Task: estimate the r²SCAN result for a Ga_In center in Sc₃Ru₂In₃ [P6̄2m] (1 of 9 replaced).
Answer: ΔE_sub 0.0 eV